Calculated properties

substitutional La on the Ta site in amorphous TaC, site-averaged | RPBE on r²SCAN geometries (remark: not checked against measurements; a learned potential made the glass) | formation energy of the substitutional atom, bulk La and Ta references: 1.53 eV